Calculated properties

formula & system & functional & clamped-ion piezoelectric constant e33 [C/m²] & internal-strain part of the piezoelectric constant e33 [C/m²] & clamped-ion elastic constant C33 [GPa] \\
\hline
polar orthorhombic (Pca21) Hf0.5Zr0.5O2 with Co on 3.12% of the cation sites and compensating vacancies on 1.56% of the O sites & stress-free, one quasi-random Zr16Hf15CoO63 cell, single domain, axis 1 the long one and 3 along the polarization as counted from fluorite & r2SCAN+rVV10 & 0.61 & -1.99 & 432 \\
ZrO2 in the polar orthorhombic Pca2_1 phase & coherently strained (011) film, +3% biaxial, single ferroelectric domain, 1-axis long, 3-axis parallel to the fluorite-referenced polarization & r2SCAN+rVV10 & 0.62 & -2.76 & 397 \\
wurtzite Al0.75Sc0.25N with Zn on 4.17% of the cation sites and Zr on 4.17% of the cation sites & stress-free, one quasi-random Al32Sc12Zr2Zn2N48 cell, single domain & r2SCAN+rVV10 & -0.54 & 2.91 & 377 \\
strontium-doped HfO2 in the polar Pca2_1 phase, Sr on 3.12% of cation sites with compensating V_O on 1.56% of O sites & single-domain (001) epitaxial film at -1% in-plane biaxial strain, single Hf31SrO63 SQS, 1 ∥ long axis, 3 ∥ polarization defined relative to the fluorite phase & r2SCAN+rVV10 & 0.60 & -1.73 & 450 \\